First-principles data

Q: What does optB88-vdW give for Ta on the W site (TaW) in δ-WN (substitution level 1/18) (remark: doubtful: it includes the strain energy of another functional's geometry)?
A: The substitution energy E_sub is -2.24 eV.

Task: estimate the optB88-vdW result for Au on the Ni site (AuNi) in tetragonal Hf2PtNiGe2 (hafnium platinum nickel germanide) in No. 115 (substitution level 1/4) (remark: doubtful: it includes the strain energy of another functional's geometry).
Answer: substitution energy E_sub 1.29 eV

Task: estimate the r2SCAN meta-GGA result for Cd on the Ga site (CdGa) in orthorhombic InGaAl2Sb4 (indium gallium aluminum antimonide) in No. 38 (substitution level 1/4).
Answer: substitution energy E_sub 0.52 eV

Task: estimate the DFT (PBE) result for N on the C site (NC) (site 2 of 2) in ε-Fe2N-type W2C (substitution level 1/9) (remark: doubtful: it includes the strain energy of another functional's geometry).
Answer: substitution energy E_sub -0.31 eV

Task: estimate the PET-OMat-S (machine-learned potential) result for Au on the Cu site (AuCu) in tetragonal CuSnO2 (copper tin oxide) in No. 99 (substitution level 1/8) (remark: doubtful: it includes the strain energy of another functional's geometry).
Answer: substitution energy E_sub 1.39 eV

Q: What does PBE+D3(BJ) give for P on the S site (PS) in hexagonal WMoS2Se2 in No. 187 (substitution level 1/8)?
A: The substitution energy E_sub is 1.61 eV.

Q: What does DFT (PBE) give for Zr substituting for Ti (site 1 of 2) in TiSi2C3 in P3m1 (1 in 8) (remark: doubtful: it includes the strain energy of another functional's geometry)?
A: The substitution energy E_sub is 0.62 eV.

Task: estimate the PET-OMat-S (machine-learned potential) result for Cd on the In site (CdIn) in tetragonal ScInN2 (scandium indium nitride) in No. 123 (substitution level 1/8).
Answer: substitution energy E_sub 1.29 eV

Q: What does DFT (PBEsol) give for Hg on the Zn site (HgZn) in monoclinic Ba2ZnSb2 (barium zinc antimonide) in No. 15 (substitution level 1/6)?
A: The substitution energy E_sub is 0.23 eV.

Q: What does DFT (PBE) give for Pd on the Au site (PdAu) in Heusler LuAu2In (substitution level 1/16)?
A: The substitution energy E_sub is -0.32 eV.

Q: What does SevenNet-l3i5 (machine-learned potential) give for Cl on the Se site (ClSe) (site 2 of 7) in monoclinic TiPt3SSe7 in No. 6 (substitution level 1/14) (remark: doubtful: it includes the strain energy of another functional's geometry)?
A: The substitution energy E_sub is 0.26 eV.

Task: estimate the DFT (PBE) result for substitutional As (AsGe) (site 1 of 2) in 4H-Ge in No. 194 (substitution level 1/32) (remark: doubtful).
Answer: substitution energy E_sub 0.22 eV

Task: estimate the DFT (PBEsol) result for Te on the Sb site (TeSb) (site 2 of 2) in rhombohedral Ga2AsSb in No. 160 (substitution level 1/8).
Answer: substitution energy E_sub 0.18 eV

Q: What does PET-OMat-S+D3(BJ) (machine-learned potential) give for Sr on the Y site (SrY) (site 2 of 2) in trigonal Y2Sc3GaN6 (yttrium scandium gallium nitride) in No. 156 (substitution level 1/8)?
A: The substitution energy E_sub is 3.64 eV.

Q: What does MACE-MPA-0 (machine-learned potential) give for Sb substituting for Pt (site 2 of 2) in PdPtS2 in Pmm2 (1 in 8)?
A: The substitution energy E_sub is 0.84 eV.

Q: What does r2SCAN meta-GGA give for Cd on the Al site (CdAl) (site 1 of 2) in C14 ZrAl2 (substitution level 1/24)?
A: The substitution energy E_sub is 0.90 eV.

Q: What does r2SCAN meta-GGA give for Hf on the Ge site (HfGe) in cubic Ge3N4 in No. 220 (substitution level 1/12)?
A: The substitution energy E_sub is -3.35 eV.

Q: What does PET-OMat-S (machine-learned potential) give for Ta on the Zr site (TaZr) in orthorhombic Zr2TiSnN4Cl4 in No. 42 (substitution level 1/6) (remark: doubtful: it includes the strain energy of another functional's geometry)?
A: The substitution energy E_sub is 1.25 eV.

Task: estimate the DFT (PBEsol) result for Mo on the Ti site (MoTi) in rhombohedral ZrTiN2 (zirconium titanium nitride) in No. 166 (substitution level 1/7) (remark: doubtful: it includes the strain energy of another functional's geometry).
Answer: substitution energy E_sub 2.86 eV

Task: estimate the MACE-MPA-0 (machine-learned potential) result for Pb on the In site (PbIn) in tetragonal Sc3InN4 (scandium indium nitride) in No. 123 (substitution level 1/4).
Answer: substitution energy E_sub 2.08 eV

Q: What does PET-OMat-S (machine-learned potential) give for Zr substituting for Hf in HfNbN2 in P3m1 (1 in 9)?
A: The substitution energy E_sub is 0.02 eV.

Task: estimate the vdW-DF2 result for Mo substituting for Ti in TiNbAlC in P-3m1 (1 in 8) (remark: doubtful: it includes the strain energy of another functional's geometry).
Answer: substitution energy E_sub 0.82 eV

Task: estimate the r2SCAN meta-GGA result for P on the Si site (PSi) in tetragonal Ge4Si in No. 119 (substitution level 1/6).
Answer: substitution energy E_sub 0.70 eV

Q: What does PW91 give for In on the Ge site (InGe) (next to 5 Ge and 5 W) in orthorhombic WGeSi in No. 38 (substitution level 1/8) (remark: doubtful: it includes the strain energy of another functional's geometry)?
A: The substitution energy E_sub is 1.10 eV.

Task: estimate the PET-MAD-S 1.6 (machine-learned potential) result for B on the C site (BC) (site 2 of 3) in rhombohedral Ti8C5 (titanium carbide) in No. 166 (substitution level 1/10).
Answer: substitution energy E_sub 1.25 eV

Task: estimate the PET-OMAD-S (machine-learned potential) result for Hf on the Nb site (Hf(Nb)) in trigonal VTaNbC3 (vanadium tantalum niobium carbide) in No. 156 (substitution level 1/4).
Answer: substitution energy E_sub -0.91 eV

Q: What does r2SCAN meta-GGA give for Sn on the Al site (SnAl) (next to 6 Al, 2 Ta and 4 Ti) in monoclinic TiTaAl2 intermetallic in No. 10 (substitution level 1/18)?
A: The substitution energy E_sub is 0.31 eV.

Q: What does DFT (PBEsol) give for Cu on the Zn site (CuZn) (site 2 of 6) in monoclinic MgZn3O4 (magnesium zinc oxide) in No. 6 (substitution level 1/12)?
A: The substitution energy E_sub is 2.55 eV.

Task: estimate the r2SCAN+D3(BJ) result for Ca on the Ba site (CaBa) in tetragonal BaO2 in No. 139 (substitution level 1/8) (remark: doubtful: it includes the strain energy of another functional's geometry).
Answer: substitution energy E_sub 0.44 eV

Q: What does DFT (PBE) give for Cl substituting for B in YB2C2 in P4/mbm (1 in 16) (remark: doubtful: it includes the strain energy of another functional's geometry)?
A: The substitution energy E_sub is 5.53 eV.

Q: What does PBE+D3 give for Sb substituting for Zn in Zn2SiO4 in I-42d (1 in 8) (remark: doubtful: it includes the strain energy of another functional's geometry)?
A: The substitution energy E_sub is 3.67 eV.

Task: estimate the DFT-LDA result for Ga on the Zn site (GaZn) (site 5 of 6) in monoclinic Zn6S5Te in No. 8 (substitution level 1/12) (remark: doubtful: it includes the strain energy of another functional's geometry).
Answer: substitution energy E_sub 1.38 eV